a-InGaZnO (In:Ga:Zn = 3:1:1), O atom (neighbours In at 2.09 Å (which has 6 O), In at 2.10 Å (5 O), In at 2.29 Å (6 O), In at 2.29 Å (5 O)), melt-quench model no. 8, without defects, 1 eV smearing, energy calibration from the experimental ZnO peak position
functional: r2SCAN with half a core hole
remark: such values missed their lab check; a learned potential made the glass
onset of the O K-edge absorption (where the cross-section reaches 0.25 Mb): 531.34 eV
centroid of the O K-edge absorption (over 528 to 548 eV): 538.36 eV
peak energy of the O K-edge absorption (1st of 3 peaks): 533.4 eV
peak energy of the O K-edge absorption (2nd of 3 peaks): 536.0 eV
peak energy of the O K-edge absorption (3rd of 3 peaks): 538.7 eV

lead (space group Fm-3m), (100) cleavage, bulk interplanar distance at the cut d = 2.50 Å
functional: r2SCAN
traction (at a rigid opening of 1.05 Å): 4.01 GPa
traction (at a rigid opening of 1.4 Å): 3.18 GPa
traction (at a rigid opening of 1.9 Å): 2.04 GPa
traction (at a rigid opening of 2.6 Å): 0.98 GPa
traction (at a rigid opening of 3.6 Å): 0.30 GPa

OH-terminated amorphous SiO2 (4.1 OH nm⁻²), band of the Si-O stretch of O bonded to Hf and Si (mixed with the Hf-O stretch of O bonded to Hf and Si; one mode per cell) at the reacting site before the step O-H* + O-HfI3* → (O)2HfI2* + HI (earlier: HfI4 binds at O-H and loses I as HI), supercell cross-section 1.5 nm²
functional: PBEsol
remark: such values missed their lab check in r2SCAN+rVV10; one small patch, and a learned potential made the glass
harmonic wavenumber: 1053 cm-1

reactant complex of the gas-phase protolysis Ni(Me-amd)2 + HCOOH → Ni(Me-amd)(HCOO) + HMe-amd, singlet; HMe-amd: N,N'-dimethylacetamidine, Me-amd: N,N'-dimethylacetamidinate
functional: PBE0-D3(BJ)//ωB97X-D3(BJ)
remark: not checked against measurements
enthalpy at 298 K relative to the separated reactants: -55.0 kJ/mol

six-coordinated surface site of ScF3(100), reaction ScI3* → Sc vacancy + ScI3(g) at a top Sc atom (originally bonded to 6 F), 1.62 nm^2 surface supercell
functional: RPBE//r2SCAN+rVV10
remark: not checked against measurements; a state may be metastable; includes a rearrangement of the surface; the vacancy's form may be peculiar to r2SCAN+rVV10
desorption energy of the etch product: 2.09 eV

amorphous In-Ga-Zn oxide (In:Ga:Zn = 4:1:1), O atom (neighbours Ga at 1.91 Å (which has 3 O), Zn at 2.06 Å (4 O), In at 2.11 Å (5 O), In at 2.34 Å (6 O); 3.21 Å from the defect) at interstitial H (charge -1; as H on metal; nearest metals Ga at 1.6 Å, Zn at 1.8 Å, In at 2.5 Å, Zn at 2.7 Å and Ga at 3.1 Å)
functional: LAK ΔSCF on r2SCAN geometries
remark: not checked against measurements; a learned potential made the glass; usually not the lowest form at this charge; includes a lasting rearrangement of the glass; without the cell's charged background, about 0.2 eV higher per unit of positive charge
core-level O 1s binding-energy shift (relative to its element's mean in the defect-free film): 0.35 eV

HfO2(001) (monoclinic, fluorinated, bridging F: 7.6 nm⁻²), Ti atom (bonded to 4 Cl, and to O of the surface) of intact adsorbed TiCl4, surface coverage 0.95 nm⁻²
functional: PBEsol ΔSCF on r2SCAN+rVV10 geometries
remark: its lab check passed, but had no case like this; one of several forms of this termination; the surface is metastable, as it has a lower form; its calibration, in a metal, may not carry over; less sure, as electrons probably drifted into a level that the hole pulls down; less sure for a transition metal in a compound
core-level Ti 2p3/2 binding energy (from the vacuum level of the adsorbate-free surface, calibrated to one measured line): 463.54 eV

bare β-Si3N4(0001), O atom (bonded to H and O; donating an H bond to N) of intact adsorbed H2O2, coverage 0.67 per nm²
functional: HSE06 ΔSCF on r2SCAN+rVV10 geometries
remark: not checked against measurements; the surface is metastable, as it has a lower form; at best metastable, as a reacted form is lower; less sure, as electrons probably drifted into a level that the hole pulls down
core-level O 1s binding-energy shift (relative to O bonded to H and O in gaseous H2O2): -2.15 eV

cleavage of the Si-N bond in Si(NHSiH3)(NH2)2-NHSiH3 (Si3N4 cluster model) by aqueous HF in the presence of H3PO4, associative reaction path, 1 M etchant as a preformed complex, 3 added explicit waters
functional: r2SCAN-D4/SMD//B3LYP-D4
remark: this method missed its lab check; probably overstates the barrier, as another protonated group would leave first; ωB97M-V's Si-N barriers are far below those from measured etch rates
Gibbs energy barrier at 25 °C (largest rise from the reactants or any minimum reached first): 39.0 kJ/mol
log10 of the Eyring rate per bond in s⁻¹ (25 °C, 1 mol/L of preassociated etchant): 6.0

single Cd atom on freestanding monolayer 1H-WSe2 with one W and three adjacent Se atoms removed from the upper face, adsorbed from below
functional: r2SCAN+rVV10
remark: this method missed its lab check
height above the sheet's mid-plane: -1.93 Å

TiAl (space group P4/mmm), free-standing 1.39 nm thick (111) film, indices of the four-atom cell, 6 atomic layers, 300 K, current along [1-10]
functional: PBEsol on rescaled r2SCAN geometries
remark: not checked against measurements; a lower magnetic state may have been missed
ballistic conductance per width (Fermi level shifted by -0.2 eV): 11.1 G₀/nm
ballistic conductance per width (Fermi level shifted by -0.1 eV): 11.0 G₀/nm
ballistic conductance per width (Fermi level shifted by +0.1 eV): 10.2 G₀/nm
ballistic conductance per width (Fermi level shifted by +0.2 eV): 9.60 G₀/nm

a-InGaZnO (In:Ga:Zn = 1:1:2), random O atom, no defects
functional: r2SCAN with a full core hole
remark: such values missed their lab check; a learned potential made the glass
centroid of the O K-edge absorption (over 528 to 548 eV, with 1 eV broadening, calibrated to ZnO's measured peak, mean over the 3 sites where it's bonded to 3 In and 1 Zn): 538.44 eV
centroid of the O K-edge absorption (over 528 to 548 eV, with 1 eV broadening, calibrated to ZnO's measured peak, mean over the 7 sites where it's bonded to 1 In, 1 Ga and 1 Zn): 538.55 eV
centroid of the O K-edge absorption (over 528 to 548 eV, with 1 eV broadening, calibrated to ZnO's measured peak, mean over the 6 sites where it's bonded to 1 In, 1 Ga and 2 Zn): 538.55 eV
centroid of the O K-edge absorption (over 528 to 548 eV, with 1 eV broadening, calibrated to ZnO's measured peak, mean over the 3 sites where it's bonded to 1 In and 2 Zn): 538.39 eV
centroid of the O K-edge absorption (over 528 to 548 eV, with 1 eV broadening, calibrated to ZnO's measured peak, mean over the 9 sites where it's bonded to 1 In and 3 Zn): 538.61 eV
centroid of the O K-edge absorption (over 528 to 548 eV, with 1 eV broadening, calibrated to ZnO's measured peak, mean over the 3 sites where it's bonded to 4 Zn): 538.46 eV

surface reaction CH3CH(CH3)NCCH3* → CH3C(CH3)NCCH3* + H* over θ-CuAl2(101) (Al/Cu termination)
functional: harmonic transition-state theory on rev-vdW-DF2
remark: this method missed its lab check on barriers
log10 of the forward rate constant in s⁻¹ (200 °C): 0.3
log10 of the forward rate constant in s⁻¹ (300 °C): 2.5
log10 of the forward rate constant in s⁻¹ (400 °C): 4.0
log10 of the backward rate constant in s⁻¹ (300 °C, per site at unit coverages): 7.8

AlI3 adsorbed on Al/Co-terminated CoAl(110) precovered with 6.6 CO per nm², 0.91 nm² cell
functional: optB88-vdW//rev-vdW-DF2
remark: the same calculation in rev-vdW-DF2 missed its lab check on clean surfaces
adsorption energy (negative if bound): -1.51 eV

bixbyite indium oxide (space group Ia-3), nearest-neighbor V_In–V_O pair, In site, CN = 6 (O), d_avg = 2.19 Å, M = 2 μB (q = +3), 1 μB (q = +2)
functional: DD-r2SCAN
remark: the same atoms are lower as another defect; such values missed their lab check
vertical emission energy if radiative (electron capture at charge +3): 1.46 eV

amorphous oxide of In and Ga in the atomic ratio 1:2, Ga atom (with a share of the trapped electrons; neighbours O at 1.92, 1.94 and 1.95 Å; nearest metal Ga at 2.68 Å; 1.64 Å from the defect) at an O vacancy (charge 0; the missing O was bonded to 3 Ga; nearest metals Ga at 1.5 Å, Ga at 1.6 Å, Ga at 2.6 Å, In at 3.1 Å and Ga at 3.4 Å)
functional: HSE06 ΔSCF on r2SCAN geometries
remark: not checked against measurements; a learned potential made the glass
core-level Ga 2p binding-energy shift (relative to its element's mean in the defect-free film): -0.73 eV

cubic gallium arsenide, point defect Fe_i, charge +1, spin 3/2, about C3v symmetry, nucleus: As with 4 Ga at 2.47 to 2.53 Å and 1 Fe at 2.78 Å, 2.78 Å from the atom with the most spin, mean of 3 alike
functional: HSE06
quadrupole coupling eQVzz/h of ⁷⁵As: 20.2 MHz
field-gradient asymmetry η: 0.83
net spin on the atom (in its Voronoi cell): 0.014 electrons
net s spin on the atom (in its PAW sphere): 0.004 electrons
net p spin on the atom (in its PAW sphere): 0.007 electrons

polar Pca2₁ phase of HfO2 with 6.25 cat.% Y and compensating vacancies on 1.56% of O sites, coherent with the (111) plane of the polar phase at +3% biaxial strain, in its own most stable orientation, one SQS supercell (Hf30Y2O63)
functional: r2SCAN+rVV10
remark: not checked against measurements
shortest edge of the pseudocubic cell: 5.104 Å
middle edge of the pseudocubic cell: 5.118 Å
longest edge of the pseudocubic cell: 5.311 Å

an O vacancy near the interface of amorphous Al2O3 on amorphous SiO2, 0.5 Å into the amorphous SiO2 from interface 1
functional: TASK
remark: one site in one model; one charge is only metastable; the defect moves or rebonds away from this site; the same calculation in HSE06 missed its lab check
transition level above valence band of amorphous Al2O3 (0/-1): 6.16 eV

Mg substituting for Ga near the a-Al2O3/a-InGaZnO4 interface, distance to interface 2 = 0.2 Å, in a-InGaZnO4, O coordination number 5
functional: r2SCAN
remark: one site in one model; the glass itself may hold the carrier; involves a charge at which the stack's own anions bond to each other; the same calculation in HSE06 missed its lab check
transition level above valence band of amorphous InGaZnO4 (+1/-1): 0.76 eV

InGaZnO4 (amorphous, quench rate = 270 K/ps), Ga atom (neighbours O at 1.89, 1.89 and 1.94 Å; nearest metal In at 2.99 Å; 1.88 Å from the defect) with the most spin in its sphere at an O vacancy holding one H (charge 0; as H on metal; the missing O was bonded to 2 In and 1 Ga; nearest metals Ga at 1.9 Å, In at 2.3 Å, Zn at 2.7 Å, In at 2.7 Å and In at 3.6 Å)
functional: LAK on r2SCAN geometries
remark: not checked against measurements; a learned potential made the glass; it may ionize in a larger cell; the isotropic part lacks core polarization; this form is never the stable one in HSE06
isotropic ⁶⁹Ga hyperfine coupling: 4352 MHz
principal ⁶⁹Ga hyperfine value (smallest in size): 4268 MHz
principal ⁶⁹Ga hyperfine value (middle in size): 4270 MHz
principal ⁶⁹Ga hyperfine value (largest in size): 4518 MHz

bcc Mo Σ3 (111)[1-10] symmetric tilt grain boundary containing Ga solute, one impurity atom per 0.69 nm²
functional: r2SCAN
remark: this method missed its lab check
segregation energy from a substitutional site in bulk Mo (negative if bound) (most stable site): -0.60 eV

free-standing wurtzite (P6_3mc) ZnO(0001) slab with 10 cation layers, (2×2) surface cell, OH⁻ on the positive face and H⁺ on the negative face, 2 of each added per 36 Å²
functional: r2SCAN+rVV10
remark: not checked against measurements; sensitive to the arrangement of H; the k-mesh can miss a band edge
electron affinity (from the bulk band edge, polarization's positive face): 3.36 eV
electron affinity (from the bulk band edge, polarization's negative face): 3.43 eV

hydroxyl-covered hexagonal La2O3(0001) bearing 10.0 OH groups per square nanometer, surface O atom (bonded to 2 La, and to Si of the adsorbate; 0.1 Å above the adsorbate-free surface's top heavy atom) beside reacted SiHCl3 (split into Cl2HSi (on O) and Cl (on La)), surface coverage 0.83 nm⁻²
functional: r2SCAN on r2SCAN+rVV10 geometries
remark: one of several forms of this termination; the surface is metastable, as it has a lower form; other products may be lower; a little less sure, as it converged slowly
Bader charge of O (with the core hole, counting its charge): -0.89 e

rock-salt MgO with 1 Ti on Mg sites and 1 Mg vacancy in a 16-formula-unit supercell, lowest-energy configuration found, relaxed to zero stress, space group I4/mmm
functional: LDA
remark: not checked against measurements
computed band gap: 3.28 eV

HZO (space group Pc), nearest-neighbor Al_Zr–La_Zr pair, polar orthorhombic phase, Hf and Zr in alternate (001) planes, charge -1, spin 1/2, about C1 symmetry, nucleus: Hf with 7 O at 2.05 to 2.30 Å, 2.14 Å from the atom with the most spin
functional: r2SCAN on HSE06 geometries
remark: this charge is never the stable one
net spin on the atom (in its Voronoi cell): 0.004 electrons

amorphous indium zinc oxide (In:Zn = 2:1 in atomic ratio) with interstitial chlorine, site where the -1 charge state is a chloride anion, Cl coordinated to one Zn at 2.40 Å and two In at 2.62 and 2.68 Å, E_F at the conduction band edge, with respect to 1/2 Cl2
functional: DD-PBE0
remark: a learned potential made the glass; not checked against measurements; one site in one model; includes a lasting rearrangement of the glass
formation energy (charge -1): -0.65 eV

amorphous oxide of Ga and Zn in the atomic ratio 5:1, O atom (bonded to 3 Ga at 1.85 to 1.91 Å) (the higher in coupling of 2 such), defect-free quenched configuration #6
functional: HSE06 on r2SCAN geometries
remark: such values missed their lab check; a learned potential made the glass
quadrupole coupling C_Q of ¹⁷O: 6.60 MHz

product complex of the gas-phase abstraction MoHCp(CO)3 + O → MoCp(CO)3 + OH, triplet spin state
functional: ωB97M-V//ωB97X-D3(BJ)
remark: not checked against measurements
enthalpy at 298 K relative to the separated reactants: -273.8 kJ/mol

the reaction Rh(C2H4)2(Cp)* → Rh(cyclo[CCHCHCHCH])(C2H4)2* + H* on Rh(211) precovered with 1.7 (Cp) per nm², 1.78 nm² cell
functional: harmonic transition-state theory on optB88-vdW//rev-vdW-DF2
remark: the same calculation in rev-vdW-DF2 missed its lab check on clean surfaces' barriers; the layer rearranges into a higher form than its reference, and a lower one may exist; an adsorbate's ring lies on the surface, and has nearly left its metal; an adsorbed state may be short-lived; the search may have missed a lower arrangement of the layer; may be too fast, as any rise to the separated fragments isn't counted
log10 of the forward rate constant in s⁻¹ (200 °C): 5.1
log10 of the forward rate constant in s⁻¹ (300 °C): 6.6
log10 of the forward rate constant in s⁻¹ (400 °C): 7.7

the reaction HCl* → Cl* + H* on Si-terminated NbSi2(10-12) precovered with 3.9 SiCl per nm², 1.53 nm² cell
functional: RPBE//rev-vdW-DF2
activation barrier from the adsorbed reactant: 0.45 eV
reverse activation barrier from the separately adsorbed products: 1.03 eV
energy of the transition state relative to the gas-phase reactant: 0.51 eV

heterobilayer of ZrSSe over ZrSe2, stacked AbC BaC, with atomic planes Se, Zr, S from the bottom up in the upper layer, stacking order: bottom → top, anions: uppercase, in-plane lattices: strained to match
functional: optB86b-vdW
remark: not checked against measurements
electrostatic potential step (vacuum above minus below): -50.5 mV
interlayer shear mode of rigid layers: 14.3 cm-1
interlayer breathing mode of rigid layers: 33.5 cm-1